rMS-RPBEl predicts that a substitutional I impurity at the S site (I_S) (site 2 of 3) in arsenic pentasulfide (As₂S₅) (C2/c, No. 15) (sublattice concentration 1/20) (remark: doubtful: it includes the strain energy of another functional's geometry) has a ΔE_sub of 0.04 eV. optB88-vdW predicts that a substitutional Ga impurity at the Sn site (Ga_Sn) (next to 1 Ge and 3 Sn) in Sn₅Ge₂Si₅ (Pm, No. 6) (sublattice concentration 1/10) (remark: doubtful: it includes the strain energy of another functional's geometry) has a ΔE_sub of -0.32 eV. optB86b-vdW predicts that Ru substituting for Fe in FeCo2NiB4 (Pm) (1 in 4) (remark: doubtful: it includes the strain energy of another functional's geometry) has a ΔE_sub of 0.62 eV. DFT-PBEsol gives Sn substituting for As in La2AsSe (I41/amd) (1 in 8) a ΔE_sub of 1.86 eV. DFT-HSE06 predicts that a substitutional Mn impurity at the Ni site (Mn_Ni) (site 2 of 4) in Sc₃Ni₇P₄ (C2/m, No. 12) (sublattice concentration 1/14) (remark: doubtful: the cells may be in different spin or electronic states, so their differences needn't come from the stated change) has a ΔE_sub of -0.06 eV. DFT (LDA) predicts that a substitutional K impurity at the Sr site (K_Sr) (3-fold site) in Sr₇H₁₂Cl₂ (P6̄, No. 174) (sublattice concentration 1/14) (remark: doubtful: it includes the strain energy of another functional's geometry) has a ΔE_sub of 3.52 eV. DFT-r2SCAN predicts that a substitutional In impurity at the Zn site (In_Zn) (site 2 of 2) in MgHgZn₂Te₄ (R3m, No. 160) (sublattice concentration 1/8) has a ΔE_sub of 1.03 eV. DFT-PBEsol gives Sn substituting for Al (site 4 of 4) in Sc3InAl4N8 (Cm) (1 in 8) a ΔE_sub of 3.85 eV. PET-OMat-S (machine-learned potential) predicts that a substitutional Sb impurity at the P site (Sb_P) in BaIrP (P2₁3, No. 198) (sublattice concentration 1/16) has a ΔE_sub of 0.94 eV. DFT (LDA) gives a substitutional Sb impurity at the As site (Sb_As) (site 3 of 4) in InGa₅N₂As₄ (Pm, No. 6) (sublattice concentration 1/8) (remark: doubtful: it includes the strain energy of another functional's geometry) a ΔE_sub of 0.77 eV. DFT-r2SCAN gives a substitutional Fe impurity at the Co site (Fe_Co) in W₂IrCo (P4/mmm, No. 123) (sublattice concentration 1/8) a ΔE_sub of 0.60 eV. DFT-r2SCAN predicts that a substitutional Pb impurity at the Ga site (Pb_Ga) (site 3 of 7) in Ga₇P₂As₄Sb (R3m, No. 160) (sublattice concentration 1/21) has a ΔE_sub of 2.08 eV. DFT-PBEsol predicts that a substitutional Zr impurity at the Al site (Zr_Al) (6-fold site) in delta-Al₃Ni₂ (P3̄m1, No. 164) (sublattice concentration 1/18) has a ΔE_sub of 1.28 eV. PET-MAD-S 1.6 (machine-learned potential) predicts that a substitutional Al impurity at the Zn site (Al_Zn) in HgZnSe₂ (P4̄m2, No. 115) (sublattice concentration 1/8) has a ΔE_sub of -0.42 eV. DFT-PBEsol gives S substituting for Se in Sc5CSe4 (I4/m) (1 in 12) a ΔE_sub of -0.61 eV. WC predicts that a substitutional Fe impurity at the Si site (Fe_Si) (9-fold site) in diplatinum silicide (Pt₂Si) (P31m, No. 157) (sublattice concentration 1/9) (remark: doubtful: it includes the strain energy of another functional's geometry) has a ΔE_sub of 2.35 eV. HSE06+D3(BJ) gives a substitutional Ta impurity at the Mo site (Ta_Mo) (next to 3 S and 3 Se) in WMo₂S₃Se₃ (P3m1, No. 156) (sublattice concentration 1/8) a ΔE_sub of -0.57 eV. HSE06+D3(BJ) gives a substitutional P impurity at the Se site (P_Se) (site 4 of 4) in HfZr₂TaSe₈ (C2/m, No. 12) (sublattice concentration 1/16) (remark: doubtful: it includes the strain energy of another functional's geometry) a ΔE_sub of 1.91 eV. DFT-r2SCAN predicts that a substitutional Te impurity at the Cl site (Te_Cl) in Na₃InCl₆ (R3̄, No. 148) (sublattice concentration 1/18) has a ΔE_sub of 3.16 eV. optB88-vdW gives a substitutional Nb impurity at the Ta site (Nb_Ta) in TaW₇ (P4̄m2, No. 115) (sublattice concentration 1/4) (remark: doubtful: it includes the strain energy of another functional's geometry) a ΔE_sub of 0.13 eV. DFT-r2SCAN gives a substitutional Zr impurity at the vanadium site (Zr_V) (next to 3 Ge and 7 Si) in V₂Mo₂Ge₃Si₅ (Amm2, No. 38) (sublattice concentration 1/6) a ΔE_sub of 0.47 eV. vdW-DF3-opt2 predicts that Bi substituting for Sb (next to 4 In) in In4AlAs3Sb2 (R3m) (1 in 8) (remark: doubtful: it includes the strain energy of another functional's geometry) has a ΔE_sub of 0.41 eV. SOGGA predicts that Sn substituting for As (site 3 of 3) in Al6P2As3Sb (P3m1) (1 in 9) has a ΔE_sub of 1.95 eV. PET-OMat-S (machine-learned potential) gives a substitutional Ge impurity at the Sb site (Ge_Sb) in AuSnSb (P2₁3, No. 198) (sublattice concentration 1/8) a ΔE_sub of 0.42 eV.